Formula & Symmetry & Method & Result & measured \\
\hline
alpha-MoB2 & P6/mmm & DFT (PBEsol) & lattice constant a 3.015 angstrom; length of lattice vector c 3.282 angstrom; mass density 7.556 g/cm³; mean nearest-neighbour distance 1.958 angstrom; average distance d_avg from Mo to the 12 nearest atoms 2.392 angstrom & a = 3.05, c = 3.11 Å (C32), density = 7.8 g/cm³ (hexagonal) \\
Sc4AsP3 & Pm-3m, #221 & DFT-LDA & ΔH_f -1.59 eV/atom & - \\